r²SCAN molecular dynamics run on clean Mo(100) surface, recoil ejection of Mo from the surface, kick along the outward normal to the outermost Mo, 9 Mo-Mo bonds to the surface, 0.79 nm² cell at 0 K (remark: not checked against measurements) finished: estimated outward kinetic energy of the ejected Mo atom after a recoil of 6.766 eV = 0.20 eV, estimated outward kinetic energy of the ejected Mo atom after a recoil of 9.226 eV = 2.72 eV